First-principles data

r2SCAN predicts that an O_{N} center (site 1 of 2) in TaNbN (P31m, #157) (site fraction 1/9) has a substitution energy of -0.55 eV. MACE-MPA-0 (machine-learned potential) gives a Si_{P} center in B2NP (R3m, #160) (site fraction 1/7) a substitution energy of 1.48 eV. r2SCAN+rVV10 predicts that Br substituting for S in alpha-SnS (Pnma) (under +2.4% of biaxial strain in the (100) plane, 1 in 16) (remark: doubtful) has a substitution energy of 0.56 eV. PBEsol predicts that a Sn_{Ta} center (site 2 of 2) in Ta3NbC4 (Cmmm, #65) (site fraction 1/12) has a substitution energy of 5.63 eV. SevenNet-l3i5 (machine-learned potential) predicts that an O_{N} center (next to 1 Ge and 3 Si) in GeSi2N4 (Imma, #74) (site fraction 1/16) has a substitution energy of -1.29 eV. PBEsol predicts that a Ru_{Co} center (next to 6 Co, 1 Ge and 6 Si) in Co4GeSi3 (R3, #146) (site fraction 1/16) has a substitution energy of 0.30 eV. revPBE gives Sn substituting for Ga in In2GaAlO6 (R3) (1 in 4) (remark: doubtful: it includes the strain energy of another functional's geometry) a substitution energy of 1.45 eV. MACE-MPA-0+D3(BJ) (machine-learned potential) predicts that a Cl_{O} center (site 4 of 4) in HfSnSi2O8 (Cmm2, #35) (site fraction 1/16) has a substitution energy of 3.70 eV.